We ran RPBE on an ordered alloy with C on 1 of 8 N sites in titanium nitride (space group Fm-3m) (neutral Ti8N7C cell of symmetry Fm-3m) and found that its average lattice parameter a referred to the host unit cell is 4.283 Å.
When an ordered alloy with Te on 1 of 8 P sites in indium phosphide (space group F-43m) (neutral In8P7Te cell of symmetry F-43m) is calculated with GGA-PBEsol, the average lattice parameter a referred to the host unit cell is 5.987 Å.
When an ordered alloy with Zn on 1 of 16 Mo sites in molybdenum (space group Im-3m) (neutral Mo15Zn cell of symmetry Pm-3m) is calculated with GGA-PBEsol, the average lattice parameter a referred to the host unit cell is 3.124 Å.